Calculated properties

Formula, Space group, Functional, Remark, Result
C24H26N4S2, P-1, r²SCAN+rVV10, -, hole mass (at 6° from a) 5.2 m_e; hole mass (at 6° from c) 29 m_e
niobium ruthenium copper boride (Nb₂Ru₅CuB₂), P4/mbm, r2SCAN, -, colour CIELAB (L*) 81; colour CIELAB (a*) -1; colour CIELAB (b*) 1; colour CIELAB (C*) 1
LaCuSiN, P4/nmm, r2SCAN, -, elastic constant (C11) 201 GPa; elastic constant (C12) 77.2 GPa; elastic constant (C13) 88.9 GPa; elastic constant (C33) 279 GPa; elastic constant (C44) 83.9 GPa; elastic constant (C66) 66.4 GPa
manganese gold sulfide (Mn₂AuS₄), Fd3̄m, r2SCAN, -, "electrons per atom (filled shells, Mn 3d) 5.2; band centre from the Fermi level (filled shells, Mn 3d) -3.80 eV; electrons per atom (filled shells, Au 5d) 9.5; band centre from the Fermi level (filled shells, Au 5d) -4.13 eV; electrons per atom (filled shells, S 3p) 4.7; band centre from the Fermi level (filled shells, S 3p) -3.98 eV"
Ta₆NiGa₂ intermetallic, P6̄2m, r2SCAN, -, mean Bader charge (Ta) 0.65 e; mean Bader charge (Ni) -1.59 e; mean Bader charge (Ga) -1.15 e
Br₂CsK₂ORb, I4mm, r²SCAN+rVV10, -, electron density of states mass 0.41 m_e; effective density of conduction states at 300 K 6.5e+18 per cm³; distance to the next conduction band 0.90 eV; hole mass 2.0 m_e; hole density of states mass 6.4 m_e; effective density of valence states at 300 K 4e+20 per cm³
Hf2As2TeS, Imm2, r2SCAN, -, mean Bader basin volume (Hf) 13.5 Å³; mean Bader basin volume (As) 23.3 Å³; mean Bader basin volume (Te) 27.7 Å³; mean Bader basin volume (S) 23.7 Å³
scandium cobalt rhodium boride (ScCoRh₂B), P4/mmm, r2SCAN, -, formation energy -0.65 eV per atom
cerium protactinium uranium nitride (Ce₄Pa₃UN₈), R3̄m, r2SCAN, -, "electrons per atom (filled shells, Ce 5d) 1.8; band centre from the Fermi level (filled shells, Ce 5d) -2.44 eV; electrons per atom (filled shells, Ce 4f) 1.1; band centre from the Fermi level (filled shells, Ce 4f) -0.72 eV; electrons per atom (filled shells, Pa 6d) 2.0; band centre from the Fermi level (filled shells, Pa 6d) -3.58 eV"
magnesium titanium tantalum nitride (Mg₄TiTa₃N₈), R3̄m, r2SCAN, -, interband ε2 (3 eV) 7.1; interband ε2 (5 eV) 3.0
bismuth zinc indium oxide (BiZnIn₂O₆), R3, r2SCAN, -, "electrons per atom (filled shells, In 5s) 0.6; band centre from the valence band top (filled shells, In 5s) -6.02 eV; electrons per atom (filled shells, In 5p) 0.7; band centre from the valence band top (filled shells, In 5p) -4.35 eV; electrons per atom (filled shells, O 2p) 5.0; band centre from the valence band top (filled shells, O 2p) -3.43 eV"
gold aluminum telluride (AuAl₅Te₈), P4̄2m, r²SCAN+rVV10, -, energy above hull 17 meV/atom; cohesive energy 3.50 eV/atom; density 5.22 g/cm³; formation energy with spin-orbit coupling -0.447 eV/atom
CaScIn6, P4/mmm, r2SCAN, "metallic, and in good metals electrons carry most of the heat", bulk over shear modulus 2.02; longitudinal sound speed 3.58 km/s; transverse sound speed 1.96 km/s; mean sound speed 2.18 km/s; Debye temperature 225 K; minimum lattice thermal conductivity 0.50 W/(m K)
Gd3ZnO, Pm-3m, r2SCAN, "metallic, and in good metals electrons carry most of the heat", bulk over shear modulus 1.66; longitudinal sound speed 4.13 km/s; transverse sound speed 2.39 km/s; mean sound speed 2.65 km/s; Debye temperature 282 K; minimum lattice thermal conductivity 0.63 W/(m K)
cesium potassium lead fluoride (CsKPbF₆), P312, r²SCAN with spin–orbit coupling, -, valence spin splitting 38 meV; valence spin splitting coefficient α 0.35 eV Å; conduction spin splitting 0.00 meV
Cr₂Pt₉Zn intermetallic, P4/mmm, r2SCAN, "metallic, and in good metals electrons carry most of the heat", bulk over shear modulus 2.60; longitudinal sound speed 4.46 km/s; transverse sound speed 2.25 km/s; mean sound speed 2.52 km/s; Debye temperature 306 K; minimum lattice thermal conductivity 0.83 W/(m K)
lutetium aluminum oxide (Lu₄Al₂O₉), P2₁/c, r2SCAN, -, nearest neighbours (Al–O) 1.72 Å; nearest neighbours (Lu–O) 2.16 Å
CClGdN₂, P2₁/m, r2SCAN, -, volume 14.6 Å³ per atom
Y5Sb4S, I4/m, r²SCAN+rVV10, -, volume 27.9 Å³ per atom
Cl₉NpTe, P1̄, r²SCAN+rVV10, -, mean Bader basin volume (Np) 17.0 Å³; mean Bader basin volume (Te) 18.8 Å³; mean Bader basin volume (Cl) 31.1 Å³
CaMn2C2, Fddd, r²SCAN with spin–orbit coupling, -, magnetic anisotropy constant 0.22 MJ/m³; magnetic anisotropy energy 0.043 meV per magnetic atom
Sr₃PdIn₃Sn₂ intermetallic, P6̄2m, r2SCAN, -, colour CIELAB (L*) 79; colour CIELAB (a*) 3; colour CIELAB (b*) 6; colour CIELAB (C*) 7
AlO(OH), Cmc21, HSE06, -, calculated band gap 7.34 eV
Ti₃Bi intermetallic, Cmcm, r2SCAN, -, mean Bader charge (Ti) 0.51 e; mean Bader charge (Bi) -1.54 e
cesium sodium cerium oxide (CsNaCeO₃), P2₁/m, r2SCAN, -, nearest neighbours (Ce–O) 2.14 Å; nearest neighbours (Na–O) 2.26 Å; nearest neighbours (Cs–O) 2.87 Å
La₄RhSn₂ intermetallic, P2₁/m, r2SCAN, -, nearest neighbours (La–Rh) 2.55 Å; nearest neighbours (Rh–Sn) 2.68 Å; nearest neighbours (La–Sn) 3.34 Å
lanthanum nickel iridium germanide (La₂NiIr₃Ge₄), P4̄m2, r2SCAN, -, plasma frequency 3.71 eV; rms Fermi velocity 4.46 ×10⁵ m/s; resistivity times mean free path 17.3 ×10⁻¹⁶ Ω m²; lowest plasma frequency 1.80 eV; highest plasma frequency 4.36 eV; resistivity times mean free path along best axis 12.8 ×10⁻¹⁶ Ω m²
Ca2GeAs2, P21/c, r2SCAN, -, energy above hull 56 meV/atom; cohesive energy 3.74 eV/atom; density 4.12 g/cm³
La₆Pt₅Au intermetallic, C2/m, r2SCAN, -, nearest neighbours (La–Pt) 2.93 Å; nearest neighbours (La–Au) 3.11 Å
Mg3Mo2O8(SeO3), P-1, r2SCAN, -, mean electron effective mass 7.50 electron masses
SrCa₆Rh intermetallic, C2/c, r2SCAN, -, elastic constant (C44) 10.3 GPa; elastic constant (C55) 9.6 GPa; elastic constant (C66) 8.7 GPa; elastic constant (C15) -2.8 GPa; elastic constant (C25) 0.6 GPa; elastic constant (C35) 2.9 GPa
potassium tantalum sulfide (KTaS₄), C2/c, r²SCAN+rVV10 shifted to the HSE06 gap, -, refractive index at long wavelengths 2.52; electronic permittivity 6.35; refractive index at 589 nm 3.07; birefringence at long wavelengths 0.386; birefringence at 589 nm 0.776; onset of direct absorption at 1 per μm 1.86 eV